amorphous (ZnO)0.763(WO3)0.206(In2O3)0.031
functional: r2SCAN
remark: a learned potential made the glass
DC dielectric constant: 13.7

amorphous (SiO2)0.667(B2O3)0.293(Li2O)0.04
functional: r2SCAN
remark: a learned potential made the glass
DC dielectric constant: 3.86

amorphous Si73N27 (2.443 g/cc)
functional: r2SCAN
remark: a learned potential made the glass
DC dielectric constant: 12.8

amorphous (SiO2)0.667(K2O)0.193(Na2O)0.14
functional: r2SCAN
remark: a learned potential made the glass
DC dielectric constant: 5.91

amorphous (SiO2)0.667(CaO)0.292(Al2O3)0.042
functional: r2SCAN
remark: a learned potential made the glass
DC dielectric constant: 6.84

amorphous C40B25Si21N14 (2.907 g/cc)
functional: r2SCAN
remark: a learned potential made the glass
DC dielectric constant: 14.0

amorphous SiO0.92N0.72
functional: r2SCAN
remark: a learned potential made the glass
DC dielectric constant: 6.13

amorphous Zn68Ge24In8 oxide
functional: r2SCAN
remark: a learned potential made the glass
DC dielectric constant: 11.5

amorphous (Ta2O5)0.537(Al2O3)0.315(SiO2)0.148
functional: r2SCAN
remark: a learned potential made the glass
DC dielectric constant: 12.0

amorphous (SiO2)0.876(Al2O3)0.09(B2O3)0.034
functional: r2SCAN
remark: a learned potential made the glass
DC dielectric constant: 4.23

amorphous (SiO2)0.693(Al2O3)0.307
functional: r2SCAN
remark: a learned potential made the glass
DC dielectric constant: 5.47

amorphous Al0.5Hf0.5O0.7N0.7
functional: r2SCAN
remark: a learned potential made the glass
DC dielectric constant: 15.9

amorphous SiO0.14N1.24
functional: r2SCAN
remark: a learned potential made the glass
DC dielectric constant: 8.12

amorphous Si0.65Ba0.35O0.66N0.66
functional: r2SCAN
remark: a learned potential made the glass
DC dielectric constant: 11.3

amorphous (SiO2)0.793(B2O3)0.117(CaO)0.089
functional: r2SCAN
remark: a learned potential made the glass
DC dielectric constant: 4.54

amorphous SiO0.76N0.83
functional: r2SCAN
remark: a learned potential made the glass
DC dielectric constant: 6.34